DFT results

[rev-vdW-DF2//r2SCAN+rVV10] α-quartz SiO2(0001) with 9.7 F per nm², etch step (*O)SiF3 + Cl2(g) → *OCl + SiClF3(g) (Cl2 breaking the last Si-O back bond; once the site has reacted with 1 HF), 1.44 nm² cell (remark: r2SCAN+rVV10 missed its lab check on barriers; a lower path may exist): reaction barrier with respect to the adsorbed reactant = 2.54 eV, energy of the TS referenced to the separated reactants = 2.36 eV, reverse activation energy from the adsorbed products = 1.15 eV, maximum energy climb along the path through desorption, from any state to a later one = 2.54 eV
[r2SCAN+rVV10] hydroxylated rutile SnO2(110) with terminal OH at 4.7 nm⁻² and bridging OH at 4.7 nm⁻², reaction O-H* + Sn(iPr)(NMe2)3 → O-Sn(iPr)(NMe2)2* + HNMe2 (first ligand exchange), 1.29 nm² cell (remark: this method missed its lab check on barriers; a barrierless path may exist; a lower path may exist; sensitive to the slab's thickness): activation energy with respect to the adsorbed reactant = 0.06 eV, apparent barrier referenced to separated reactants = -1.11 eV